Simulation summary

crystal; system; method; remark; theoretical largest gap near EF [eV]
β-germanium nitride; Bi substitutional on Ge, 1 out of 12; GGA-PBE; doubtful; 0.715